DFT results

PbCd$_{3}$S$_{4}$ [Cm, no. 8] by HSE06 hybrid DFT => density 5.085 g/cm³, mean distance to the nearest neighbour 2.575 Å, lattice constant a 14.33 Å, lattice constant b 8.397 Å, lattice constant c 9.910 Å, β of the conventional cell 132.5 °
Sr$_{2}$AlNbO$_{6}$ [C2/m, no. 12] by GGA-PBEsol => density 5.551 g/cm³, mean distance to the nearest neighbour 2.062 Å, lattice constant a 9.507 Å, lattice constant b 5.489 Å, lattice constant c 5.494 Å, β of the conventional cell 125.3 °